1. CH$_{3}$-capped (101) facet of SiO$_{2}$ in the α-cristobalite phase with 4.9 Si–CH$_{3}$ bonds per nm², surface O atom (bonded to 2 Si, and to Al of the adsorbate; 1.5 Å below the adsorbate-free surface's top heavy atom) beside intact adsorbed AlCl3, 0.61 nm⁻² coverage: PBEsol ΔSCF on r2SCAN+rVV10 geometries (remark: its lab check passed, but had no case like this) O 1s core ionization energy (relative to the vacuum level of the surface with no adsorbate, calibrated using one experimental peak) 538.23 eV, O 1s core-level shift with respect to the substrate line 1.43 eV